Formula  Symmetry  Method  Width of the hyperbolic frequency range [eV]  avg. Im ε_inter for λ from 800 to 2500 nm
tetragonal Pt7MgAs2  I4/mmm  r2SCAN  0.00  37